{"formula": "Br₄CaEu₄F₆", "sg": "#139", "xc": "r²SCAN", "ρ [g/cc]": 5.98, "energy relative to competing phases [meV/atom]": 14, "crystal binding energy relative to isolated atoms [eV/atom]": 4.89}
{"formula": "F₆VZr", "sg": "#148", "xc": "r²SCAN+U", "ρ [g/cc]": 3.15, "energy relative to competing phases [meV/atom]": 2}
{"formula": "Fe₂Ge₂Sc", "sg": "#57", "xc": "r²SCAN", "ρ [g/cc]": 6.92, "energy relative to competing phases [meV/atom]": 42, "crystal binding energy relative to isolated atoms [eV/atom]": 4.59}
{"formula": "Fe₄K₂O₇", "sg": "#162", "xc": "r²SCAN", "ρ [g/cc]": 4.32, "energy relative to competing phases [meV/atom]": 0, "crystal binding energy relative to isolated atoms [eV/atom]": 4.85}